Calculated properties

formula & space group & method & result \\
\hline
orthorhombic Ti$_{5}$SiSb$_{3}$ & Pnma & r²SCAN & calculated density 6.24 g/cm^3; E$_{hull}$ (compound itself excluded from the hull) 46 meV per atom; cohesion energy 4.58 eV per atom; D(E$_{F}$) 0.69 per eV per atom \\
Ti5Al7 & C2/m & r²SCAN & calculated density 3.72 g/cm^3; E$_{hull}$ (compound itself excluded from the hull) 19 meV per atom; cohesion energy 4.49 eV per atom; D(E$_{F}$) 0.62 per eV per atom \\
monoclinic Ba$_{4}$Ge$_{3}$O$_{10}$ & C2/c & r²SCAN & calculated density 5.34 g/cm^3; cohesion energy 5.38 eV per atom \\
orthorhombic Be$_{5}$TiN$_{4}$ & Pbcm & r²SCAN & calculated density 3.46 g/cm^3; E$_{hull}$ (compound itself excluded from the hull) 97 meV per atom; cohesion energy 5.49 eV per atom \\